r2SCAN predicts that GaH$_{2}$RuTh(10$\bar{1}$2) (#194) has a surface energy of 1.18 J/m².

r2SCAN gives the (100) surface of FeCoSi2 (P21) a surface energy of 2.22 J/m².

r2SCAN predicts that Mg$_{4}$O$_{7}$Zn$_{3}$(2 0 $\bar{3}$) (#12) has a surface energy of 0.98 J/m².

r2SCAN+rVV10 predicts that the (100) surface of Mg3AlSb2P (C2221) (remark: may be polar) has a surface energy of 0.93 J/m².

r2SCAN gives B$_{13}$C$_{3}$Lu$_{4}$Mn$_{4}$(0 0 1) (#6) a surface energy of 2.55 J/m².

r2SCAN predicts that the (0001) surface of Al8B4C3 (R-3c) (remark: may be polar) has a surface energy of 1.85 J/m².

r2SCAN predicts that magnesium sulphite(0001) (#148) has a surface energy of 0.52 J/m².

r2SCAN gives La$_{2}$O$_{4}$Ra(1 0 0) (#62) a surface energy of 0.74 J/m².